DFT results

1. Mg2Cd3S5 (magnesium cadmium sulfide) (space group R3m): HSE calculated band gap 2.72 eV
2. AgRu7 (space group P4/mmm): HSE calculated band gap 0.00 eV